Simulation summary

When a manganese-on-lanthanum substitution (Mn$_{\mathrm{La}}$) in hexagonal lanthanum oxide in P$\bar{3}$m1 (charge 0, spin 2, about C1 symmetry, nucleus: La with 7 O at 2.34 to 2.98 Å, 3.91 Å from the atom with the most spin) is calculated with DD-PBE0 on HSE06 geometries (remark: hardly checked against measurements for such a metal; the isotropic part lacks core polarization), the isotropic HFCC for lanthanum-139 is 3.56 MHz and the anisotropic HF constant b of ¹³⁹La (defined by A∥ = a + 2b) is 0.35 MHz.